RPBE on r2SCAN geometries run on Ru-site P in amorphous Ru70Ta30, averaged over sites (remark: not checked against measurements; a learned potential made the glass; sites were chosen for an easy hop of the host's atom) finished: energy gained on bringing a Ru vacancy from far away to a neighbouring site = 0.20 eV, hopping barrier to a neighbouring vacant Ru site = 0.33 eV
DFT-r2SCAN run on Ag on Ru's site in amorphous Ru50Zr50, mean over sites (remark: not checked against measurements; a learned potential made the glass; sites were chosen for an easy hop of the host's atom) finished: energy gained on bringing a Ru vacancy from far away to a neighbouring site = 0.00 eV, hopping barrier to a neighbouring vacant Ru site = 0.71 eV
RPBE on r2SCAN geometries run on Pd on Ru's site in amorphous Ru37Ta37N26, mean over sites (remark: not checked against measurements; a learned potential made the glass; only 2 sites gave a value; sites were chosen for an easy hop of the host's atom) finished: energy gained on bringing a Ru vacancy from far away to a neighbouring site = 0.03 eV
DFT-r2SCAN run on Ru-site Y in amorphous Ru50Zr50, averaged over sites (remark: not checked against measurements; a learned potential made the glass; some hops differ from the host atom's; only 2 sites gave a value; sites were chosen for an easy hop of the host's atom) finished: energy gained on bringing a Ru vacancy from far away to a neighbouring site = -0.07 eV
RPBE on r2SCAN geometries run on Ru-site Sb in amorphous Ru72B28, averaged over sites (remark: not checked against measurements; a learned potential made the glass; some hops differ from the host atom's; sites were chosen for an easy hop of the host's atom) finished: energy gained on bringing a Ru vacancy from far away to a neighbouring site = 0.51 eV